DFT results

ThCdNAs (space group R-3m) | SevenNet-0+D3(BJ) (machine-learned potential) | bulk modulus 93 GPa
YInSe2 (space group R-3m) | r²SCAN | ΔH_f -1.5 eV/atom
RbNa2P (space group R-3m) | SevenNet-0 (machine-learned potential) (remark: doubtful: it relaxed to a cell whose proportions differ from the given one's by over 8%) | single-crystal elastic constant C44 3.83 GPa | Poisson's ratio from the Hill-averaged bulk and shear moduli 0.234 | polycrystalline longitudinal elastic wave velocity v_l 3.024 km s⁻¹ | v_t (polycrystal) 1.782 km s⁻¹ | elastic-constant Debye temperature T_D 185.8 K
As2 Ca1 Sn1 (space group I-42d) | HSE | calculated direct band gap 1.447 eV | orientationally averaged effective hole mass (harmonic average) 0.344 m_0